Task: estimate the r²SCAN shifted to the HSE06 gap result for YAgCdF₆ [P4₂nm, no. 102].
Answer: refractive index at 589 nm (across c) 1.51 and refractive index at 589 nm (along c) 1.54

Q: What does r²SCAN+rVV10 give for RbSrBeBr₅ [C2/c, no. 15]?
A: The electron mass (along b) is 0.37 m_e, the electron mass (normal to the bc plane) is 0.39 m_e and the electron mass (along c) is 0.44 m_e.

Q: What does hybrid DFT (HSE06) give for Na5U2Cl12 [P-1]?
A: The computed least direct gap is 0.17 eV.

Task: estimate the DFT (r2SCAN) result for Sr₂InZrO₆ [P2₁/c, no. 14].
Answer: states at the Fermi level per eV per atom of its element (Sr 4d) 0.049, states at the Fermi level per eV per atom of its element (In 5s) 0.004, states at the Fermi level per eV per atom of its element (In 5p) 0.011, states at the Fermi level per eV per atom of its element (Zr 4d) 0.031 and states at the Fermi level per eV per atom of its element (O 2p) 1.04

Q: What does r²SCAN+rVV10 give for C13H21ClO4 [P-1]?
A: The volume is 8.5 Å³ per atom.

Task: estimate the DFT (r2SCAN) result for RhS₂ (rhodium disulfide) [Pa-3, no. 205].
Answer: bulk modulus 134 GPa

Q: What does DFT (r2SCAN) give for Zr₃PdAl₃Ge₂ [P-62m, no. 189]?
A: The states at the Fermi level per eV per atom of its element (Zr 4d) is 1.23, the states at the Fermi level per eV per atom of its element (Pd 4d) is 0.19, the states at the Fermi level per eV per atom of its element (Al 3p) is 0.15, the states at the Fermi level per eV per atom of its element (Ge 4s) is 0.006 and the states at the Fermi level per eV per atom of its element (Ge 4p) is 0.096.

Q: What does DFT (r2SCAN) give for MgRh₈ [I4/mmm, no. 139]?
A: The mean Bader basin volume (Mg) is 4.9 Å³ and the mean Bader basin volume (Rh) is 15.2 Å³.

Task: estimate the DFT (r2SCAN) result for PdAg₃Au₈ [P-1, no. 2].
Answer: mean Bader basin volume (Pd) 15.8 Å³, mean Bader basin volume (Ag) 15.3 Å³ and mean Bader basin volume (Au) 18.1 Å³

Q: What does r²SCAN+rVV10 give for As₈Se₉ [R-3m, no. 166]?
A: The states at the Fermi level per eV per atom of its element (As 4s) is 0.001, the states at the Fermi level per eV per atom of its element (As 4p) is 0.012 and the states at the Fermi level per eV per atom of its element (Se 4p) is 0.003.

Q: What does DFT (r2SCAN) give for Mg₂Rh₂AgZn₅ [P4/mbm, no. 127]?
A: The interband ε2 (0.5 eV) is 90, the interband ε2 (0.75 eV) is 73, the interband ε2 (1 eV) is 55, the interband ε2 (1.25 eV) is 35, the interband ε2 (1.5 eV) is 23 and the interband ε2 (2 eV) is 14.

Task: estimate the DFT (r2SCAN) result for CoSbS (cobalt antimony sulfide) [Pca2₁, no. 29].
Answer: electrons per atom (filled shells, S 3p) 4.5 and band centre from the valence band top (filled shells, S 3p) -4.08 eV

Q: What does r²SCAN + spin-orbit coupling give for NbFe4Ga [F-43m]?
A: The spin magnetisation is 1.17 T.

Q: What does hybrid DFT (HSE06) give for W₃O₈ [P2/c, no. 13]?
A: The computed least direct gap is 1.20 eV.

Q: What does hybrid DFT (HSE06) give for BaAg₂GeTe₃S [P1, no. 1]?
A: The computed band gap is 0.63 eV.

Q: What does DFT (r2SCAN) give for NaFeNbS₃ [P2₁/m, no. 11]?
A: The energy above hull is 29 meV/atom, the cohesive energy is 4.62 eV/atom and the density is 3.99 g/cm³.